First-principles data

4H-SiC substrate with its polar faces covered by nitrided SiO$_{2}$, Si atom (bonded to 2 O at 1.62 to 1.63 Å and 2 N at 1.67 to 1.92 Å; 2.5 Å from the defect's centre; 1.7 Å into the amorphous SiO2 from the interface at the Si face (0001) of 4H-SiC) at an O vacancy (charge +2; 3.9 Å into the amorphous SiO2 from the interface at the Si face (0001) of 4H-SiC) in a stack by PBEsol ΔSCF on HSE06 geometries (remark: atoms' shifts narrowly missed their lab check; one small model of the interface; the frozen core made Si's shifts 12% too large in test molecules; not converged with the cell's size) -> core-level Si 2p binding-energy shift (relative to the same atom without the defect) 1.15 eV, initial-state part of the Si 2p shift (relative to the same atom without the defect) 1.47 eV
SiO$_{2}$/Si(001) stack, Si atom (bonded to 3 Si at 2.31 to 2.34 Å and 1 In at 2.52 Å; bonded to the added In; 5.2 Å into the Si from the interface) at In on Si's site with added H (charge 0; 3.2 Å into the Si from the interface) in a stack by HSE06 ΔSCF (remark: atoms' shifts narrowly missed their lab check; one small model of the interface; the frozen core made Si's shifts 12% too large in test molecules) -> core-level Si 2p binding-energy shift (relative to the same atom without the defect) -0.41 eV
(001) silicon with Hf$_{0.5}$Zr$_{0.5}$O$_{2}$ over an interlayer of SiO$_{2}$, Si atom (bonded to 4 O at 1.60 to 1.68 Å; 3.9 Å from the defect's centre; 2.6 Å into the amorphous SiO2 from the SiO2/Hf0.5Zr0.5O2 interface nearest the channel's lower face) at interstitial H (charge +1; 2.8 Å into the amorphous SiO2 from the SiO2/Hf0.5Zr0.5O2 interface nearest the channel's lower face) in a stack by PBEsol ΔSCF on HSE06 geometries (remark: atoms' shifts narrowly missed their lab check; one small model of the interface; a final state kept from drawing electrons into an empty level; the frozen core made Si's shifts 12% too large in test molecules; includes this model's interface dipole) -> core-level Si 2p binding-energy shift (relative to the mean line inside the Si without the defect) 4.47 eV, initial-state part of the Si 2p shift (relative to the mean line inside the Si without the defect) 2.49 eV, final-state (screening) part of the Si 2p shift (relative to the mean line inside the Si without the defect) 1.98 eV
amorphous SiO$_{2}$ with a monoclinic HfO$_{2}$(001) overlayer, Si atom (bonded to 3 O at 1.66 to 1.71 Å and 1 Hf at 3.08 Å; 1.3 Å from the defect's centre; 0.7 Å into the amorphous SiO2 from the interface) at an O vacancy (charge 0; 0.6 Å into the amorphous SiO2 from the interface) in a stack by r2SCAN ΔSCF on HSE06 geometries (remark: atoms' shifts narrowly missed their lab check; one small model of the interface; the frozen core made Si's shifts 12% too large in test molecules) -> core-level Si 2p binding-energy shift (relative to the mean line inside the amorphous SiO2 without the defect) -2.21 eV
Si$_{4}$O$_{5}$N$_{2}$/Si(001) stack, Si atom (bonded to 1 O at 1.63 Å, 2 N at 1.71 to 1.72 Å and 1 Si at 2.42 Å; 1.4 Å from the defect's centre; 1.0 Å into the amorphous Si4O5N2 from the interface) at an N vacancy (charge 0; spin moment 1 μB; 0.4 Å into the amorphous Si4O5N2 from the interface) in a stack by HSE06 ΔSCF (remark: atoms' shifts narrowly missed their lab check; one small model of the interface; the mean of any spin-split line; the frozen core made Si's shifts 12% too large in test molecules; includes this model's interface dipole) -> core-level Si 2p binding-energy shift (relative to the mean line inside the Si without the defect) 2.07 eV
HfO$_{2}$/Si(001) stack, Si atom (bonded to 4 Si at 2.34 to 2.62 Å; 0.6 Å from the defect's centre; 4.2 Å into the Si from the interface) at a Si vacancy (charge 0; 4.6 Å into the Si from the interface) in a stack by PBEsol ΔSCF on HSE06 geometries (remark: atoms' shifts narrowly missed their lab check; one small model of the interface; atoms move off their sites; the defect has rebonded away from its first site; the frozen core made Si's shifts 12% too large in test molecules) -> core-level Si 2p binding-energy shift (relative to the mean line inside the Si without the defect) 0.34 eV, initial-state part of the Si 2p shift (relative to the mean line inside the Si without the defect) 0.53 eV, final-state (screening) part of the Si 2p shift (relative to the mean line inside the Si without the defect) -0.19 eV
model 2 of an amorphous SiO$_{2}$ film on amorphous InGaZnO$_{4}$, Si atom (bonded to 1 H at 1.53 Å and 3 O at 1.58 to 1.60 Å; bonded to the added H; 3.4 Å into the amorphous SiO2 from the interface) at an O vacancy with added 2 H (charge +2; 1.1 Å into the amorphous SiO2 from the interface) in a stack by PBEsol ΔSCF on HSE06 geometries (remark: atoms' shifts narrowly missed their lab check; one small model of the interface; the frozen core made Si's shifts 12% too large in test molecules) -> core-level Si 2p binding-energy shift (relative to the same atom without the defect) 1.54 eV, initial-state part of the Si 2p shift (relative to the same atom without the defect) 1.78 eV, final-state (screening) part of the Si 2p shift (relative to the same atom without the defect) -0.24 eV